At the HSE06 without dispersion (on r2SCAN+rVV10's structures) level, TiTe₅ (space group Cmcm) (scheme: MBD-FI, parts: layers) shows a HSE06 interlayer binding energy without van der Waals correction of 0.0 meV Å⁻².